We ran r2SCAN+rVV10 on Cs₂CoO₂ (space group I4/mmm) and found that its density is 4.56 g/cm^3, its energy relative to competing phases is 50 meV atom⁻¹ and its atomization energy per atom is 3.78 eV atom⁻¹. We ran r2SCAN on TaW₂ (space group Fmmm) and found that its density is 18.44 g/cm^3, its atomization energy per atom is 8.03 eV atom⁻¹ and its Fermi-level density of states is 0.41 per eV per atom. When Li₂BaEuF₆ (space group Fm3̄m) is calculated with r2SCAN, the density is 5.81 g/cm^3, the energy relative to competing phases is 30 meV atom⁻¹ and the atomization energy per atom is 4.99 eV atom⁻¹. When YTaO3(TeO3) (space group P21) is calculated with PBE, the density is 6.70 g/cm^3, the energy relative to competing phases is 61 meV atom⁻¹ and the atomization energy per atom is 6.17 eV atom⁻¹. We ran r2SCAN+rVV10 on FeNi₂Pt (space group P4₂/mmc) and found that its density is 12.63 g/cm^3, its energy relative to competing phases is 6 meV atom⁻¹, its atomization energy per atom is 5.45 eV atom⁻¹ and its Fermi-level density of states is 0.56 per eV per atom. We ran r2SCAN+U on NiSc₂TiO₆ (space group R3) and found that its density is 4.47 g/cm^3 and its energy relative to competing phases is 24 meV atom⁻¹. When CuH4BO4Cl (P4/n) is measured, the density is 2.81 g/cm³ (bandylite, from X-ray cell). We ran r2SCAN+rVV10 on bandylite (CuH₄BO₄Cl) and found that its density is 2.84 g/cm^3, its energy relative to competing phases is -1 meV atom⁻¹ and its atomization energy per atom is 4.33 eV atom⁻¹. When Sm₂MoSiO₈ (space group I4̄) is calculated with r2SCAN, the density is 6.23 g/cm^3. In the lab, HgBrCl (phase not stated) shows a density of 5.72 g/cm³. We ran r2SCAN+D4 on HgBrCl (space group Pnma) and found that its density is 5.86 g/cm^3 and its energy relative to competing phases is 9 meV atom⁻¹. When TmMg₈ (space group C2/m) is calculated with r2SCAN, the density is 2.85 g/cm^3 and the Fermi-level density of states is 0.47 per eV per atom. When La₂Ni₁₇ (space group R3̄m) is calculated with r2SCAN, the density is 8.73 g/cm^3, the energy relative to competing phases is 25 meV atom⁻¹, the atomization energy per atom is 4.70 eV atom⁻¹ and the Fermi-level density of states is 1.00 per eV per atom. We ran r2SCAN on YNiAlB (space group Cmcm) and found that its density is 5.30 g/cm^3, its energy relative to competing phases is 114 meV atom⁻¹, its atomization energy per atom is 5.17 eV atom⁻¹ and its Fermi-level density of states is 0.46 per eV per atom. We ran r2SCAN on TlCa₂LuO₅ (space group Cmc2₁) and found that its density is 7.20 g/cm^3, its energy relative to competing phases is 31 meV atom⁻¹ and its atomization energy per atom is 5.45 eV atom⁻¹. We ran r2SCAN+U on Cs₂Mo₆O₁₉ (space group Fm3̄m) and found that its density is 4.11 g/cm^3 and its energy relative to competing phases is 29 meV atom⁻¹. We ran PBE on Gd₈C₃S₆ (space group P3̄1m) and found that its density is 6.72 g/cm^3, its energy relative to competing phases is 100 meV atom⁻¹ and its atomization energy per atom is 5.67 eV atom⁻¹. We ran r2SCAN+rVV10 on Pb₅I₂F₈ (space group R3m) and found that its density is 8.03 g/cm^3, its energy relative to competing phases is 46 meV atom⁻¹ and its atomization energy per atom is 3.89 eV atom⁻¹.